First-principles data

At the r²SCAN+rVV10 level, Y2AsO (R-3m) shows a work function of the most stable termination of the lowest-energy surface of 3.59 eV.